Computed values

r²SCAN+rVV10 gives YZrSb2 (R-3m, No. 166) a formation energy of -1.06 eV per atom. r2SCAN gives Hf2CoRh (P4/mmm, No. 123) a resistivity times mean free path along worst axis of 36.9 ×10⁻¹⁶ Ω m².